Task: estimate the r2SCAN result for Si at the Σ9 (111)/(-1-15)[1-10] ATGB of fcc Cu (solute at its minimum-energy site, area per solute 1.00 nm²).
Answer: d_min(Si-Cu) at the Si solute 2.39 Å, Bader charge of the silicon solute 0.16 e and V_Voronoi of the Si solute 10.8 Å^3